Simulation summary

r2SCAN meta-GGA gives CoMoB3 (space group Cmcm, orthorhombic) a quadrupole coupling size (Co) of 34.0 MHz and a highest NQR line (Co) of 7.28 MHz. r2SCAN meta-GGA gives AlRh6Cr (space group P4/mmm, tetragonal) a quadrupole coupling size (Al) of 0.622 MHz and a highest NQR line (Al) of 0.187 MHz.